Calculated properties

Calculations on Al1 Cd2 Li1 S6 Zn2 (P1) with r2SCAN+rVV10 yield a formation energy of -1.07 eV per atom.
With r2SCAN+D4, we obtain for Bi5 La5 Pt2 (P-3m1) a formation energy of -1.18 eV per atom.
Calculations on C1 Nb2 Si1 (P63/mmc) with DFT-r2SCAN yield a formation energy of -0.61 eV per atom.
Calculations on Al3 Pm1 (R-3m) with DFT-r2SCAN yield a formation energy of -0.46 eV per atom.